Computed values

## SiOCH, modeled as methylated amorphous SiO2 with 2.8 Si-CH3 and 1.4 OH per nm², reaction O-H* + EtI → O-C2H5* + HI (EtI = iodoethane), lateral cell area: 1.45 nm²
HSE06-D3(BJ)//r²SCAN+rVV10 with a ωB97M-V cluster correction results
remark: r2SCAN+rVV10 missed its lab check on barriers; one patch of a glass that a learned potential made; the slab may have a lower form
ETS − E(separated reactants): 1.79 eV